{"compound": "a bilayer of WSSe (S-W-Se from the bottom) on WSSe (Se-W-S from the bottom) midway between AbA BcB and AbA CaC stacking", "system": "sites lettered from the bottom, anions in capitals, in an applied vertical field D/ε0, positive upward, atoms held fixed", "method": "r²SCAN+rVV10", "remark": "not checked against measurements", "energy relative to AbA BcB stacking at 2 V/nm [meV per unit cell]": 14.59}